Simulation summary

Calculations on the aqueous cleavage of the Si-O bond of SiF3-OB(OH)3⁻ (a cluster model of borosilicate glass) by water (model with 3 extra explicit waters, reacting associatively in pure water) with ωB97M-V/SMD//B3LYP-D4 (remark: this method missed its lab check; in ωB97M-V/SMD it lies below a neighboring minimum, so is no barrier from that side) yield a Gibbs free energy change from the isolated reactants to the second transition state (hydrogen transfer) at 25 °C of 19.0 kJ/mol.

With rev-vdW-DF2//r²SCAN+rVV10, we obtain for HNMe2 adsorbed on amorphous SiO2 with 4.1 F per nm² (coverage 0.69 per nm², intact) (remark: not checked against measurements; one small patch, and a learned potential made the glass; the surface is metastable, as it has a lower form) an adsorption energy (negative if bound) of -0.71 eV.

With B2GP-PLYP-D3(BJ)//ωB97X-D3(BJ), we obtain for gaseous SiCpCl2 (name: dichloro(cyclopentadienyl)silicon) (remark: not checked against measurements) a vertical IE of 8.38 eV, an AIE of 6.44 eV, an electron affinity (vertical) of 1.52 eV, an EA_ad of 2.59 eV and a VDE of the anion of 3.39 eV.

Calculations on an O atom (bonded to 4 In at 2.22 to 2.29 Å) in amorphous phase of In-Ga-Zn-O with 10:1:1 cation stoichiometry (pristine structure from quench run 3) with r²SCAN with semicore states (remark: such values missed their lab check; a learned potential made the glass) yield a ¹⁷O quadrupolar coupling constant C_Q of -2.75 MHz.

Calculations on a Ga atom (bonded to 4 O; 2.70 Å from the defect) at an O vacancy holding one H (charge +1; as H on metal; the missing O was bonded to 2 Ga and 1 Zn; nearest metals Ga at 1.8 Å, Zn at 2.0 Å, Ga at 2.7 Å, Zn at 3.1 Å and Zn at 3.6 Å) in amorphous InGaZnO4 with a low mass density of 5.24 g cm⁻³ with LAK on r²SCAN geometries (remark: such values missed their lab check; a learned potential made the glass) yield a C_Q(⁷¹Ga) of 31.3 MHz.

With rev-vdW-DF2//r²SCAN+rVV10, we obtain for the reaction OH(surface) + 1/2 Cl2(g) → Cl(surface) + 1/2 O2(g) + 1/2 H2(g) on HfO2(-111) in the monoclinic phase, hydroxylated, with 2.3 atop and 2.3 bridge-site OH per nm² and 3.1 OH per nm² exchanged for Cl (periodic surface cell, 1.31 nm² in area) (remark: not checked against measurements) an average reaction energy from zero to this coverage of 1.21 eV.

With r²SCAN ΔSCF on r²SCAN+rVV10 geometries, we obtain for a Si atom (bonded to 2 C and 2 Cl) of intact adsorbed SiMe2Cl2 on bare Si(100) slab with p(2×2) dimer buckling (surface coverage 0.85 nm⁻²) (remark: not checked against measurements; at best metastable, as a reacted form is lower; less sure, as electrons probably drifted into a level that the hole pulls down) a core-level Si 2p3/2 binding-energy shift (relative to Si bonded to 2 C and 2 Cl in gaseous SiMe2Cl2) of -0.34 eV and a final-state (screening) part of the Si 2p3/2 shift (relative to Si bonded to 2 C and 2 Cl in gaseous SiMe2Cl2) of -1.57 eV.

With ωB97X-D3(BJ), we obtain for the transition state of the gas-phase protolysis TaCl5 + (CH3)3CNH2 → Ta((CH3)3CNH)Cl4 + HCl (singlet path) a H-Cl distance (forming bond) of 1.37 angstrom and a Mayer bond order (MBO) of the H–Cl bond being formed of 0.76.

With rev-vdW-DF2//r²SCAN+rVV10, we obtain for the etch step *AgCl + *Cl → AgCl2(g) (the Ag is an adatom, and takes Cl from the terrace) on Ag(111) bearing 3.5 terrace Cl per nm² (periodic surface cell, 1.15 nm² in area) (remark: not checked against measurements; its electronic state is in doubt; the open-shell product is less sure; the product is barely a minimum) an E_des of the gaseous product of 2.94 eV.

With r²SCAN+rVV10//rev-vdW-DF2, we obtain for the reaction Ru(tmm)(CO)3* → Ru(CH2C(CH)CH2)(CO)3* + H* on Ru(0001) (tmm: trimethylenemethane) (remark: the same calculation in rev-vdW-DF2 missed its lab check) an energy barrier for the surface reaction from the adsorbed initial state of 0.38 eV and a TS energy vs. gas-phase reactant of -3.62 eV.

Calculations on wz-AlN:Ca,Ti with 8.33% Ca and 8.33% Ti as percentages of all cation sites ((0001) film, -2% biaxial strain, one Al40Ca4Ti4N48 SQS) with r²SCAN+rVV10 (remark: not checked against measurements) yield a c-axis longitudinal acoustic velocity with piezoelectric stiffening of 10.34 km s⁻¹.

Calculations on gaseous Sn(hmds)2⁻ (doublet, anion of: bis(bis(trimethylsilyl)amido)tin) with ωB97X-D3(BJ) yield a central atom–ligand distance d(Sn–N) of 2.186 angstrom and a N–Sn–N interatomic angle of 97 °.

Calculations on gaseous LiCl (name: lithium chloride) with ωB97M-V without VV10//ωB97X-D3(BJ) yield a μ of 7.00 D.

Calculations on the reaction SiH2Cl2* → SiH2Cl* + Cl* on Ni/Si-terminated NiSi(111) precovered with 1.9 acac per nm² (1.54 nm² cell, acac: acetylacetonate) with r²SCAN+rVV10//rev-vdW-DF2 (remark: not checked against measurements) yield a ΔE_rxn (species adsorbed separately) of -1.15 eV.

Calculations on Si2H6 on Si-terminated tetragonal WSi2(112) with detailed balance with unit sticking on rev-vdW-DF2 (remark: this method missed its lab check on binding energies) yield a log10 of the thermal desorption rate constant k_des in s⁻¹ at 200 °C of 11.4, a log10 of the thermal desorption rate constant k_des in s⁻¹ at 300 °C of 12.0 and a log10 of the thermal desorption rate constant k_des in s⁻¹ at 400 °C of 12.3.

With r²SCAN+rVV10//rev-vdW-DF2, we obtain for HCOOH* → COOH* + H* on Cu(111) (remark: not checked against measurements) a ΔE_rxn (species adsorbed separately) of 0.19 eV.

With r²SCAN, we obtain for an In atom (bonded to 6 O; 3.52 Å from the defect) at an O vacancy (charge 0; the missing O was bonded to 1 In, 1 Ga and 2 Zn; nearest metals Ga at 1.7 Å, Zn at 1.8 Å, Zn at 1.9 Å, In at 2.6 Å and Ga at 3.3 Å) in amorphous phase of In-Ga-Zn-O with 3:1:2 cation stoichiometry (remark: such values missed their lab check, which had only other elements; a learned potential made the glass) a ¹¹⁵In C_Q of 279 MHz and a quadrupolar asymmetry parameter η_Q of 0.38.

With rev-vdW-DF2, we obtain for SiHBr3* → SiBr3* + H* on Mo(110) (remark: it probably has a faster way to split; the saddle is mainly another motion than the bond's breaking; further bonds break past the saddle) a breaking Si-H bond distance at the TS of 1.49 angstrom, a TS imaginary mode frequency with a frozen slab (absolute value) of 19 1/cm, a net atomic Bader charges summed over the adsorbate in the transition state of -0.16 e and a ZPE correction to the forward barrier of 0.02 eV.

Calculations on N on O's site with added H near the interface of amorphous SiO2 on amorphous InGaZnO4 (model 2) (1.5 Å into the amorphous InGaZnO4 from interface 1) with TASK (remark: one site in one model; shallow levels aren't counted; the passivant doesn't stay bonded at the defect; a nearby site is lower; a lower state of another sort isn't counted; includes a wider rearrangement of the stack; its depth differs with its charge) yield a most stable defect charge state with the Fermi energy at the amorphous InGaZnO4 valence-band edge of 4 e and an equilibrium charge state at E_F = E_C in a-InGaZnO4 of 0.00 e.

Calculations on the reaction N-[C4H8O]* + Hf(NMe2)4 → N-Hf(NMe2)3* + [C4H8O]NMe2* (Hf(NMe2)4 = tetrakis(dimethylamido)hafnium) at a full inhibitor layer of butanal (bound by butanal → C4H8O*; 0.9 per nm²) on amorphous Si3N4 with 4.3 NH2 and 4.3 NH per nm² (1.16 nm² cell, gas at 10 Pa) with transition-state theory on optB88-vdW//r²SCAN+rVV10 (remark: not checked against measurements; its edge-sharing tetrahedra may be unusually reactive; one patch of a glass that a learned potential made; the product can fall back, so it assumes a further step that takes 1 s; the slab has a lower form; with estimated vibrations) yield a lg(r_net / s⁻¹) per site, competing pathways excluded, T = 150 °C of -18.5, a lg(r_net / s⁻¹) per site, competing pathways excluded, T = 250 °C of -16.5 and a lg(r_net / s⁻¹) per site, competing pathways excluded, T = 350 °C of -16.4.

With r²SCAN+rVV10, we obtain for a free-standing Hf0.5Zr0.5O2 slab (parent phase: polar orthorhombic Pca21, orientation: (110), cation layers: 8) (polarized along c, alternating planes of hafnium and zirconium, 1 oxygen per 37 Å² of each face exchanged for 2 fluorine apiece) (remark: not checked against measurements; the k-mesh can miss a band edge) a bulk-referenced electron affinity (average of the two surfaces) of 3.74 eV.

Calculations on the reaction Al(hfac)2* + F* + Hhfac(g) → Al(hfac)3* + HF(g) at a top Al atom (originally bonded to 2 O and 2 F) on amorphous Al2O3 with 7.2 F/nm² (periodic surface cell, 1.11 nm² in area) with rev-vdW-DF2//r²SCAN+rVV10 (remark: not checked against measurements; a state may be metastable; crowded by its periodic images; one patch of a glass that a learned potential made; the surface is metastable, as it has a lower form) yield an energy of reaction for ligand uptake of 0.89 eV.

With r²SCAN+rVV10, we obtain for diffusion of the Si vacancy in bulk B20 CoSi (remark: the same calculation in r2SCAN missed its lab check; not relaxed in its magnetic state) a migration energy (E_m) of 1.11 eV.

Calculations on the Σ3 (22-1)/(001) [1-10] asymmetric tilt GB in bcc W with GGA-PBEsol (remark: the same calculation in r2SCAN missed its lab check) yield an E_GB of 1.686 J/m2.